tetragonal KRh₂B₂ [I4/mmm] was studied in r2SCAN meta-GGA, where its E_form equals -0.32 eV per atom.
Within r²SCAN+rVV10, Cu2MgSiTe3S [Cm] is found to have a modulus of rigidity (G) of 24 GPa and a Young modulus of 64 GPa.